DFT results

crystal & space group & method & average sound velocity v$_m$ [km s⁻¹] & maximum sound velocity over all directions [km s⁻¹] & min. single-crystal sound speed (all directions) [km s⁻¹] & longitudinal acoustic impedance of the polycrystalline aggregate [MRayl] & amorphous limit of the lattice thermal conductivity at 300 K from the Cahill model [W m-1 K-1] \\
\hline
orthorhombic MgPt$_3$O$_6$ & Cmmm, orthorhombic & DFT-r2SCAN & 3.04 & 6.00 & 1.73 & 57.5 & 1.06 \\
Mg2Si5N8 & Cc & DFT-r2SCAN & 6.79 & 10.76 & 5.79 & 30.6 & 1.60 \\
monoclinic MgZn$_3$O$_4$ & Cm, monoclinic & DFT-r2SCAN & 3.34 & 6.48 & 2.89 & 31.8 & 1.10 \\
ceria (CeO$_2$) & Fm-3m, cubic & DFT-r2SCAN & 3.65 & 7.15 & 2.79 & 45.9 & 1.09 \\
cubic In$_4$Sb$_3$P & P-43m, cubic & r2SCAN+rVV10 & 2.32 & 4.09 & 1.71 & 21.3 & 0.43 \\
monoclinic TiSi$_2$O$_6$ & C2/c, monoclinic & DFT-r2SCAN & 5.27 & 8.73 & 4.31 & 25.8 & 1.43 \\
stannite CZGeS & I-42m, #121 & DFT-r2SCAN & 3.21 & 5.87 & 2.25 & 24.2 & 0.81 \\
orthorhombic SrCaMgP$_2$ & Cmc2$_1$, orthorhombic & r2SCAN+rVV10 & 3.77 & 6.56 & 2.58 & 16.7 & 0.76 \\
monoclinic CuHgMn$_2$O$_6$ & C2/m, monoclinic & r2SCAN+U & 2.37 & 6.82 & 1.30 & 22.8 & 0.80 \\
Suzuki-type Na$_6$MgCl$_8$ & - & DFT-r2SCAN & 2.94 & 4.80 & 2.46 & 9.7 & 0.63 \\
tetragonal AgZn$_2$InTe$_4$ & I-42m, tetragonal & r2SCAN+rVV10 & 1.97 & 3.74 & 1.40 & 20.7 & 0.39 \\
YInO3 & P63cm & DFT-r2SCAN & 3.67 & 6.73 & 3.03 & 38.2 & 1.05 \\
orthorhombic CuPdSbS$_3$ & P2$_1$2$_1$2$_1$, orthorhombic & DFT-r2SCAN & 2.34 & 4.33 & 1.69 & 21.5 & 0.59 \\
Ca2Nb2O7 & P-1 & DFT-r2SCAN & 2.91 & 7.16 & 1.78 & 20.2 & 0.89 \\
AgMnO2 & C2/m & r2SCAN+U & 2.43 & 7.48 & 1.12 & 33.0 & 0.90 \\
monoclinic CaCu$_2$V$_2$O$_8$ & P2$_1$/c, monoclinic & r2SCAN+U & 3.06 & 6.90 & 2.14 & 21.3 & 0.98 \\